{"compound": "dehydrated amorphous SiO₂ with strained, exposed Si sites and 1.4 free OH/nm²", "system": "Al atom (bonded to 3 Cl, and to O of the surface) of intact adsorbed AlCl3, adsorption density 0.69 nm⁻²", "method": "PBEsol ΔSCF on r²SCAN+rVV10 geometries", "remark": "not checked against measurements; one small patch, and a learned potential made the glass; the surface is metastable, as it has a lower form; at best metastable, as a reacted form is lower", "Al 2p3/2 core-level shift with respect to Al bound to 3 Cl atoms in gaseous AlCl₃ [eV]": -1.84}
{"compound": "AlN (101̄0) face with all top aluminum sites singly occupied by NH₂ and all top nitrogen sites singly occupied by hydrogen", "system": "Al atom (in C4H10AlO; bonded to O and C, and to 2 N of the surface) of the adsorbed product of the step N-H* + AlMe2(OiPr) → N-AlMe(OiPr)* + CH4, adsorption density 1.08 nm⁻²", "method": "HSE06 ΔSCF on r²SCAN+rVV10 geometries", "remark": "its lab check passed, but had no case like this; the product may have lower forms", "Al 2p3/2 chemical shift referenced to the substrate's own Al 2p3/2 line [eV]": 0.16}
{"compound": "bare α-Al2O3(0001)", "system": "surface Al atom (bonded to 3 O, and to F of the adsorbate; 0.7 Å above the adsorbate-free surface's top heavy atom) beside reacted NF3 (split into NO (with O from the slab, with no bond to the surface) and 3 × F (on Al)), coverage 0.73 per nm²", "method": "PBEsol ΔSCF on r²SCAN+rVV10 geometries", "remark": "its lab check passed, but had no case like this; other products may be lower", "Al 2p3/2 chemical shift referenced to the substrate's own Al 2p3/2 line [eV]": 0.31}
{"compound": "pristine RuAl(110)", "system": "surface Al atom (bonded to 6 Ru and 3 Al, and to O of the adsorbate; 0.1 Å above the adsorbate-free surface's top heavy atom) beside intact adsorbed EtCOOH, adsorption density 1.00 nm⁻²", "method": "r²SCAN ΔSCF on r²SCAN+rVV10 geometries", "remark": "its lab check passed, but had no case like this", "Al 2p3/2 chemical shift referenced to the substrate's own Al 2p3/2 line [eV]": 0.67, "initial-state component of the Al 2p3/2 binding energy shift with respect to the substrate line [eV]": 0.74, "Al 2p3/2 final-state shift vs. the substrate line [eV]": -0.07}